Calculations on rhombohedral magnesium cadmium mercury sulfide Mg2CdHg4S7 in R3m (+1% equibiaxial strain in (0001)) with GGA-PBEsol yield a lowest zone-centre optic mode frequency (negative when imaginary) of 17.21 1/cm.